DFT results

Calculations on an O atom (bonded to 2 In and 1 Ga; 2.95 Å from the defect) at interstitial H (charge +1; as a hydroxyl; nearest metals In at 2.5 Å, In at 2.5 Å, Zn at 2.6 Å, In at 2.7 Å and In at 2.7 Å) in amorphous InGaZnO4 of low density (4.75 g/cm³) with HSE06 on r2SCAN geometries (remark: such values missed their lab check; a learned potential made the glass) yield a quadrupole coupling C_Q of ¹⁷O of 4.79 MHz.